According to r2SCAN, wolframite-type indium orthoniobate has a bulk modulus of 182 GPa. In experiments on it, the bulk modulus is 179 GPa (wolframite).
At the the study of a defect (r2SCAN, against HSE06's band edges) level, Fe_{i} in Sn3GeO8 (Immm) shows a defect's formation energy in mid-gap, under the growth that favours it of -0.10 eV and an interstitial's formation energy in mid-gap, from its element of -0.29 eV.
At the r2SCAN+U+rVV10 level, the (214) surface of V4O7 (P-1) shows a surface energy of 1.31 J/m2.
According to r2SCAN, W3Mn3B4 (Amm2) has a formation energy of -0.40 eV/atom.
According to RPA on RPBE's orbitals, for r2SCAN+rVV10's lowest face, dihafnium sulfide (P63/mmc) has a surface energy by the RPA of 1.62 J/m².
At the the study of doping limits (r2SCAN+rVV10, against HSE06's band edges) level, stannite-type Cu2ZnSiTe4 shows a n-type doping limit below the conduction-band bottom of 0.70 eV and a p-type doping limit above the valence-band top of -0.13 eV.
According to HSE06, CuZn3InS5 (P1) has a net magnetic moment of 0.00 μB/atom.
At the r2SCAN+rVV10 level, Mg2SnGeN4 (Pc) shows a volume of 12.7 Å³/atom.
At the r2SCAN level, LaMg2Pd (Cmcm) shows a bulk modulus of 56 GPa.
According to r2SCAN+rVV10, Hg3Cd8FeTe12 (P1) has a volume of 34.0 Å³/atom.
At the r2SCAN level, Zr6Ru7Al16 (Fm-3m) shows a bulk modulus of 158 GPa.
According to the study of adsorption in HSE06+D4 (starting from r2SCAN+rVV10's structures), the (210) surface of AgSb2Te3Cl (P21/m) has an adsorption energy of CO by HSE06+D4 of -0.23 eV.
At the r2SCAN+rVV10 level, MgCd3S4 (Pmn21) shows a volume of 24.3 Å³/atom.
According to r2SCAN+U, Li4V5O10 (P1) has a density of 4.12 g/cm³ and an energy above competing phases of 32 meV/atom.
According to r2SCAN, YWN2 (Pnma) has a shear modulus of 160 GPa and a Young's modulus of 393 GPa.
According to r2SCAN, the Y2ScGa3O9 (10-10) surface (P63cm) has a surface energy of 1.17 J/m2.